reduced-density amorphous InGaZnO4 (ρ = 4.75 g cm⁻³), O atom (bonded to 3 In; 3.45 Å from the defect) at interstitial H (charge -1; as H on metal; nearest metals Ga at 1.6 Å, In at 2.2 Å, Zn at 3.5 Å, Zn at 3.8 Å and In at 4.0 Å) | r2SCAN meta-GGA (remark: such values missed their lab check; a learned potential made the glass; usually not the lowest form at this charge) | quadrupole coupling C_Q of ¹⁷O: 3.74 MHz | field-gradient asymmetry η: 0.58